Calculated properties

Bi2TiFeO6 (space group Amm2, #38) was studied in PBE (remark: doubtful: it relaxed to a cell whose proportions differ from the given one's by over 8%), where its formation energy equals -1.68 eV/atom. Within PBE, WMoGe2Si2 (space group C2/m, #12) ((010) in-plane biaxial strain of -0.75%) is found to have a theoretical band gap of 0.00 eV.